crystal  symmetry  functional  ΔH_f [eV atom⁻¹]
BaCaAuN  Cmcm  r2SCAN  -0.85
TaW7  R-3m  r2SCAN  -0.05
CuTaVS4  Imma  r2SCAN  -1.05
LaZnAsSe  R-3m  r2SCAN+rVV10  -1.27